Computed values

1. Pd2AuCu2(001) (No. 12), 8.6 Å thick: HSE06 (remark: doubtful: it includes the strain energy of another functional's geometry) γ_surf 1.52 J m⁻²
2. Mn2Hf3S8 (No. 12): HSE06 calculated band gap 1.51 eV